DFT results

At the vdW-DF-cx level, orthorhombic GaIr5MoRh in Pmmm, #47 (remark: doubtful: it includes the strain energy of another functional's geometry) shows an enthalpy of mixing ΔH_mix from the P4/mmm end members MoRh6Ga and MoIr6Ga of -6.958 meV/atom.